When trigonal SnVS2Se2 [#156] (biaxially strained by -0.8% in the (0001) plane) is calculated with r²SCAN+D3(BJ), the magnetic moment per atom is 0.17 μ_B/atom.
We ran GGA-PBEsol on cubic ordered Mg0.5Cd0.5Cr2Se4 [#216] (FM) and found that its magnetic moment per atom is 0.86 μ_B/atom.
When hexagonal MnYS3 [#194] is calculated with GGA-PBEsol, the magnetic moment per atom is 0.80 μ_B/atom.
When monoclinic V3TiO8 [#8] (biaxially strained by -1.2% in the (001) plane) is calculated with DFT-LDA, the magnetic moment per atom is 0.25 μ_B/atom.
When rhombohedral CrTa4C5 [#166] is calculated with GGA-PBE, the magnetic moment per atom is 0.17 μ_B/atom.
We ran GGA-PBEsol on orthorhombic Ti2WHfO8 [#47] (ε_biax = +2.4% in the (001) plane, all other strains zero) (remark: doubtful) and found that its magnetic moment per atom is 0.08 μ_B/atom.
We ran GGA-PBE on cubic GaMnPt2 [#225] and found that its magnetic moment per atom is 1.02 μ_B/atom.
When hexagonal Sn4Mn6C [#194] is calculated with GGA-PBE, the magnetic moment per atom is 1.08 μ_B/atom.